Calculated properties

Cs2SiN2 (C2/m) / r2SCAN+rVV10 / magnetic moment per atom 0.00 Bohr magnetons per atom
Hg6Ge3S11 (P1, no. 1) / r2SCAN meta-GGA / atomic volume 25.4 Å^3/atom
RbZnScF6 (Pmma) / r2SCAN meta-GGA / enthalpy of formation -3.44 eV per atom
SrAg2SnSe4 (P3121, no. 152) / HSEsol / magnetic moment per atom 0.00 Bohr magnetons per atom